First-principles data

Crystal, Symmetry, System, Method, Remark, Result
ZrPbO3, Pbam, Pt_i, DFT-r2SCAN, this charge state isn't settled, Bader charge of the Pt atom in charge state +5 0.84 e
ordered Ga0.75Al0.25P, P-43m, "Pt_Ga, chemically ordered alloy", DFT-r2SCAN, -, Bader charge of the Pt atom in charge state +2 -0.24 e; Bader charge of the Pt atom in charge state -2 -0.42 e; Bader charge of the Pt atom in charge state -3 -0.55 e
ordered Hf0.5Zr0.5O2, P2_1, "Pt_i, chemically ordered alloy", DFT-r2SCAN, the guest may have taken a host atom's site, Bader charge of the Pt atom in charge state -2 -0.92 e; Bader charge of the Pt atom in charge state -3 -1.16 e
wurtzite CdSe, P6_3mc, Pt_Cd, r2SCAN+rVV10, -, Bader charge of the Pt atom in charge state 0 0.12 e; Bader charge of the Pt atom in charge state -1 -0.06 e
Pb2ZrTiO6, R3m, Pt on Zr's site, DFT-r2SCAN, this charge state isn't settled, Bader charge of the Pt atom in charge state +5 1.91 e